Within transition-state theory on optB88-vdW//r2SCAN+rVV10, the reaction HfCl4 → HfCl3* + Cl* at a full inhibitor layer of hexafluoroacetylacetone (enol) (bound by Hhfac → C5HO2F6* + ½ H2; 2.0 per nm²), less one molecule per cell, on W (110), bare (1.48 nm² cell, gas at 10 Pa) (remark: not checked against measurements; the product can fall back, so it assumes a further step that takes 1 s; with estimated vibrations) is found to have a log10 of the net turnover frequency in s⁻¹ at 150 °C, neglecting competing reactions of 2.6, a log10 of the net turnover frequency in s⁻¹ at 250 °C, neglecting competing reactions of 2.2 and a log10 of the net turnover frequency in s⁻¹ at 350 °C, neglecting competing reactions of 2.0.
A surface Mo atom (bonded to 2 O and 10 Mo, and to C of the adsorbate; 0.9 Å below the adsorbate-free surface's top heavy atom) beside intact adsorbed hexafluoroacetylacetone (enol) on Mo(110), with half a layer of O in threefold hollows (2×1) (coverage 0.89 per nm²) was studied in RPBE ΔSCF on r2SCAN+rVV10 geometries (remark: its lab check passed, but had no case like this; at best metastable, as a reacted form is lower), where its Mo 3d5/2 binding energy (referenced to the Fermi level, calibrated to one measured line) equals 228.25 eV and its XPS chemical shift of Mo 3d5/2 from the substrate component equals 0.36 eV.
the fourth transition state in the aqueous cleavage of the Zr-O bond of Zr(OH)3-OSi(OH)3 (a cluster model of a silicate of Zr) by HF2⁻ (3 further explicit waters, etchant at 1 mol/L, a path on which the metal first binds the new group; at this point: Zr-O breaks) was studied in B3LYP-D4/C-PCM, where its Zr-O bond distance (bond to the leaving group) equals 3.161 Å and its imag. freq. (abs. value) equals 48 cm^-1.
Pt/Cu(100) (single adatom) was studied in r2SCAN+rVV10, where its nearest-neighbour distance to Cu at the saddle point for the most facile hop equals 2.33 Å, its adatom z coordinate at the saddle point of the easiest hop, with the clean surface's topmost atom at z = 0 equals 1.76 Å, its q_Bader at the saddle point of the easiest hop equals -0.51 e and its magnitude of the Hirshfeld atomic spin population N↑ − N↓ of the adatom at the easiest hop's saddle point equals 0.00 μ_B.
Within HSE06 on r2SCAN geometries, an O atom (neighbours Ga at 1.85 Å (which has 4 O), Ga at 1.86 Å (3 O), Zn at 2.02 Å (4 O); 3.07 Å from the defect) at an O vacancy (charge +1; the missing O was bonded to 3 Ga; nearest metals Ga at 1.7 Å, Ga at 2.7 Å, Ga at 3.2 Å, Zn at 3.3 Å and Zn at 3.4 Å) in amorphous mixed oxide of indium, gallium and zinc in the atomic proportions 1:2:1 (remark: a learned potential made the glass; this form is never the stable one in HSE06) is found to have a s-projected atomic spin population (PAW sphere) of 0.008 electrons and an atomic p spin population (PAW sphere) of 0.061 electrons.
The etch step Br2(g) → Br (on 1 Hf) + Br (on 2 Hf and 1 O) (Br2 breaking its Br-Br bond) on pristine amorphous HfO2 surface (1.19 nm² cell) was studied in r2SCAN+rVV10 (remark: one patch of a glass that a learned potential made), where its Br···Br separation in the transition state, a bond that is broken equals 3.21 Å and its lower-bound estimate of the imaginary harmonic frequency at the transition state equals 66 cm^-1.
Within harmonic transition-state theory on optB88-vdW//rev-vdW-DF2, the surface reaction CHCHO_ads → HCO_ads + CH_ads over Rh(111) (remark: the same calculation in rev-vdW-DF2 missed its lab check on barriers) is found to have a log10 of the forward rate coefficient in s⁻¹ at 200 °C of 6.5, a log10 of the forward rate coefficient in s⁻¹ at 300 °C of 7.6, a log10 of the forward rate coefficient in s⁻¹ at 400 °C of 8.4 and a log10 of the reverse rate coefficient in s⁻¹ per surface site at 300 °C, for unit coverages of the reacting species of 4.7.
an O vacancy with added N near the interface of amorphous HfO2 on amorphous In3GaZn2O8 (0.1 Å into the amorphous HfO2 from interface 1) was studied in HISS (remark: one site in one model; the same calculation in HSE06 missed its lab check), where its +1/-1 trap level above the valence band edge of amorphous In3GaZn2O8 equals 2.33 eV.
Within rev-vdW-DF2, the formation of 2 OH* from H2O* and O* on the Ru(0001) facet (remark: this method missed its lab check) is found to have an activation energy Ea (reference: reactants adsorbed separately) of 0.53 eV.
An O atom (bonded to 2 In, 1 Ga and 1 Zn at 1.88 to 2.32 Å) in a-InGaZnO4 obtained at a quenching rate of 3 K ps⁻¹ (defect-free, quenched sample 4) was studied in DFT (r2SCAN) (remark: such values missed their lab check; a learned potential made the glass; the sign means little, as η is near 1), where its ¹⁷O quadrupole coupling constant (C_Q) equals 3.19 MHz and its electric-field-gradient (EFG) asymmetry η equals 1.
Within ωB97M-V/SMD//B3LYP-D4, the Si-H cleavage reaction between the HF2⁻ anion and the native oxide layer on Si in aqueous media (cluster model: Si(OSiH3)(SiH3)2-H) (3 further explicit waters, etchant at 1 mol/L, associative path) (remark: this method missed its lab check; no saddle was found, so a constrained structure stands in for it) is found to have a ΔG of TS1 for Si-F bond formation at 25 °C with respect to the separate reactants of 84.0 kJ mol⁻¹.
The Cl–vacancy complex in palladium (No. 225) (Cl next to 12 Pd, including the vacancy's formation, Cl taken from Cl2 gas) was studied in r2SCAN+rVV10 on rescaled r2SCAN geometries (remark: not checked against measurements; run without spin, though r2SCAN would give the crystal moments), where its heat of solution without zero-point correction equals 1.10 eV and its energy of dissolution (r2SCAN ZPVE included) equals 1.10 eV.
Within scalar-relativistic Hartree-Fock, a single gas-phase pair of neutral Si and As atoms (lowest electronic state found, head-on collision, by centre-of-mass energy) (remark: not checked against measurements) is found to have an internuclear separation at closest approach for E = 1000 eV of 0.488 Å and an internuclear separation at closest approach for E = 3000 eV of 0.3219 Å.
Within r2SCAN+rVV10, a 5-layer stack of MoS2 in AbA BcB CbC BcB AbA stacking (sites lettered from the bottom, anions in capitals) (remark: not checked against measurements) is found to have an energy of the valence band top at the Gamma point measured from the vacuum level above of -5.479 eV, a fraction of the VBM probability density in layer 1 from the bottom of 5 %, a fraction of the VBM probability density in layer 2 from the bottom of 26 %, a fraction of the VBM probability density in layer 3 from the bottom of 38 %, a fraction of the VBM probability density in layer 4 from the bottom of 26 % and a fraction of the VBM probability density in layer 5 from the bottom of 5 %.
Within r2SCAN+rVV10, GaN in the sodium chloride structure with Ca occupying 6.25% of the cation positions and 2.08% of the N positions left vacant to balance the charge (stress-free, one quasi-random Ga45Ca3N47 cell) is found to have an effective coordination number (ECN) of Ga of 5.2, a mean bond length at Ga sites of 2.075 Å, an effective coordination number (ECN) of Ca of 5.9, a mean bond length at Ca sites of 2.346 Å, an effective coordination number (ECN) of N of 5.2 and a mean bond length at N sites of 2.082 Å.
Within RPBE on r2SCAN geometries, solute Ag atoms in tungsten carbide (No. 187) (rich limits set by the pure elements or spontaneous vacancies, ignoring other compounds) (remark: not checked against measurements) is found to have an activation energy for interstitial diffusion at equilibrium under W-rich conditions, referenced to the most stable site of 9.40 eV and an activation energy for interstitial diffusion at equilibrium under C-rich conditions, referenced to the most stable site of 9.80 eV.
Within PBEsol on HSE06 geometries, a cobalt substitutional in diamond cubic silicon (No. 227) (charge -1, spin 1, about Cs symmetry, nucleus: Si with 1 Co at 2.31 Å and 3 Si at 2.33 to 2.38 Å, 2.31 Å from the atom with the most spin, mean of 2 alike) (remark: the isotropic part lacks core polarization) is found to have a Si-29 contact hyperfine constant of -9.34 MHz and an anisotropic ²⁹Si hyperfine constant b (A∥ = a + 2b) of -4.52 MHz.
the gas-phase dissociative ionization e⁻ + Nb(vinyl)Cl4 → NbCl4⁺ + C2H3 + 2 e⁻ was studied in r2SCAN-D4//ωB97X-D3(BJ) (remark: not checked against measurements), where its thermodynamic threshold energy at 0 K equals 9.59 eV.
the gas-phase reaction CH3C(O)CHCO → OCCHCO + CH3 was studied in a collision-limit estimate on r2SCAN-D4//PBE0-D3(BJ) with Lindemann falloff (remark: not checked against measurements), where its lg(k_upper / s⁻¹) at 300 °C, 100 Pa of N2 equals -10.1.
the Al(C2H5)I2 adsorbate on the Al/Sc-terminated Al3Sc(111) facet was studied in RPBE//rev-vdW-DF2 (remark: the same calculation in rev-vdW-DF2 missed its lab check; some starts fell apart, so it may be short-lived), where its adsorption energy (negative values indicate binding) equals -1.10 eV and its formation energy (reference phases: Al(s), CH4(g), HI(g), H2(g)) equals -1.42 eV.
Within r2SCAN-D4//ωB97X-D3(BJ), gaseous TaF2 (name: tantalum difluoride) (remark: not checked against measurements; a ground state's spin is unsure) is found to have a vertical ionization potential of 8.54 eV, an AIE of 8.02 eV, an electron affinity (vertical) of 1.09 eV, an EA (adiabatic) of 1.07 eV and a vertical detachment energy (VDE) of the anion of 1.14 eV.
the aqueous cleavage of the Si-O bond of Si(OH)3-OB(OH)3⁻ (a cluster model of borosilicate glass) by HF (3 further explicit waters, etchant at 1 mol/L, associative path) was studied in ωB97M-V/SMD//B3LYP-D4 (remark: this method missed its lab check; the change with temperature is unreliable), where its Gibbs free energy barrier at 80 °C (largest rise from the reactants or any preceding minimum) equals 68.8 kJ mol⁻¹ and its log₁₀(k_TST/s⁻¹) per bond (80 °C, [etchant] = 1 M) equals 2.7.
the fifth transition state in the aqueous cleavage of the Si-O bond of SiF3-OSi(OH)3 (a cluster model of SiO2) by water (helped by NH3) (3 further explicit waters, etchant at 1 mol/L, associative path; at this point: Si-O breaks) was studied in ωB97M-V/SMD//B3LYP-D4, where its Wiberg bond index of the Si–O bond to the leaving group equals 0.15, its IAO charge on the central Si atom equals 1.97 e and its leaving O atom charge (IAO) equals -0.88 e.
The reaction N-H* + HfCl4 → N-HfCl3* + HCl at a full inhibitor layer of 2,2,6,6-tetramethyl-3,5-heptanedione (enol) (bound by Hthd + NH2* → C11H19O2* + NH3; 1.7 per nm²) on a-Si3N4 slab terminated by NH2 (4.3 nm⁻²) and NH (4.3 nm⁻²) (1.16 nm² cell) was studied in r2SCAN+rVV10 (remark: not checked against measurements; its edge-sharing tetrahedra may be unusually reactive; one patch of a glass that a learned potential made; the slab has a lower form), where its reaction energy from the separated reactants to the separated products equals 1.10 eV.